DFT results

- SiGe in Imm2: PBEsol calculated band gap 0.4 eV; vs expt.: Si0.5Ge0.5 (alloy, amorphous): optical gap = 1.45 eV (film, hydrogenated a-Si,Ge:H, about 50 at.% Ge, glow discharge, Tauc plot)
- ordered Ga0.8Al0.2As in Imm2: PBE calculated band gap 0.6 eV; vs expt.: Ga0.8Al0.2As (alloy, F-43m): band gap = 1.76 eV (film, low temperature, -400 mV bias, photocurrent onset)